Simulation summary

- monoclinic Cd2Zn4S3Se3 [Pm], selenium-site antimony (site 2 of 3), substituted fraction x = 1/6: PBEsol (remark: doubtful) total spin magnetic moment of the cell 0.090 Bohr magnetons, largest local magnetic moment (spin contribution) 0.022 Bohr magnetons
- monoclinic Ga6NPAs4 [Cm], neutral arsenic on the gallium site (site 4 of 6), 36-site supercell, all Δμ = 0 relative to the elemental phases: PBEsol defect formation energy 1.56 eV
- trigonal RbMgIrCl6 [P312], neutral krypton interstitial, 27-site supercell, all Δμ = 0 relative to the elemental phases: r²SCAN+D3(BJ)-ATM defect formation energy 0.46 eV
- monoclinic Ga3Al5N7As [Cm], gallium-site zinc (site 1 of 3), substituted fraction x = 1/6: r²SCAN lattice parameter a 21.90 Å, unit-cell parameter b 3.178 Å, c 5.640 Å, ⟨d⟩ from the doped site to its 4 NNs 2.083 Å, relative change in volume per atom -0.681 %
- rhombohedral Nb2O3 [R-3], (0001) slab, film 9.6 angstroms in thickness: r²SCAN surface formation energy 1.83 J/m^2
- Mg2ZrFeRh4 [P4/mmm], In substituting for Mg (site 2 of 2), 1 in 8: r²SCAN N(E) within ~0.4 eV of EF 0.238 states/eV per atom, spin polarization near the Fermi level 3.50 %, total spin magnetic moment of the cell 17.5 Bohr magnetons, largest local magnetic moment (spin contribution) 3.510 Bohr magnetons
- V2NiSi2 [C2/m]: PBEsol N(E) within ~0.4 eV of EF 0.664 states/eV per atom
- tetragonal Y2NiAl4Si2 [I4/mmm], (1 0 1) slab, film 8.0 angstroms in thickness: vdW-DF2 calculated Eg 0.00 eV
- monoclinic Al8As3PSb4 [C2]: SevenNet-0 (machine-learned potential) polycrystalline longitudinal sound velocity 4.945 km/s, vt (polycrystal) 2.498 km/s, Debye temperature from elastic constants 281.4 K
- rhombohedral Pt2AuSn4 [R-3m], (10-11) slab, film 11.3 angstroms in thickness: LDA N(E) within ~0.2 eV of EF 0.319 states/eV per atom
- monoclinic Ni8Cu2Au [C2/m]: r²SCAN total magnetic moment per atom 0.45 μB/atom
- orthorhombic RbGd2CuS4 [Cmcm], sulfur-site bismuth (next to 2 Cu), substituted fraction x = 1/16: PBEsol (remark: doubtful) total spin magnetic moment of the cell 55.67 Bohr magnetons, largest local magnetic moment (spin contribution) 6.897 Bohr magnetons
- FeIr4Zn, (110) film, about 8 Å thick, with Os for the outermost Fe: LDA electron work function 5.36 eV
- Ti3Sn2N5 [C2/m], (100) surface, 15.0 Å film: r²SCAN (remark: doubtful: it includes the strain energy of another functional's geometry) surface formation energy -1.26 J/m^2
- tetragonal Y5Te [P4/mmm], (1 1 0) slab, film 13.4 angstroms in thickness: HISS (remark: doubtful: it includes the strain energy of another functional's geometry) surface formation energy 0.87 J/m^2
- tetragonal Fe2GeSi [P4/mmm], silicon-site antimony, substituted fraction x = 1/8: PBEsol (remark: doubtful: the average over energy may be far from the value at the Fermi level itself, and can even change the other way) N(E) within ~0.4 eV of EF 0.696 states/eV per atom